Computed values

crystal & space group & system & method & remark & result \\
\hline
MgF$_2$ (110) & - & top Mg atom (originally bonded to 5 F) carrying 2 OCH3 (the surface has 2 F fewer), 1.58 nm² cell & r2SCAN+rVV10 & a state may be metastable & Bader charge on Mg 1.78 e; total Bader charge on the ligands -1.72 e; distance the Mg atom is displaced outwards 0.02 angstrom; shortest magnesium–surface bond length 1.92 angstrom; number of remaining Mg–surface bonds 3 \\
clean (110)-oriented GaSb surface & - & neutral Mg atom on Ga's site, 1.58 nm² cell & r2SCAN+rVV10 & - & Mg Bader charge, top atomic layer 1.48 e; QTAIM charge of the Mg atom in the second atomic layer 1.53 e; Bader charge of the Mg atom in the third atomic layer 1.54 e; q(Mg), Bader, 4th atomic layer 1.54 e; Bader charge of the Mg atom in the sixth atomic layer 1.54 e \\
ordered In$_{0.5}$Al$_{0.5}$P & P$\bar{4}$m2 & magnesium dopant on an indium site (Mg$_\text{In}$) & r2SCAN & - & QTAIM charge of the Mg atom with the defect in the 0 charge state 1.61 e; QTAIM charge of the Mg atom with the defect in the -1 charge state 1.62 e \\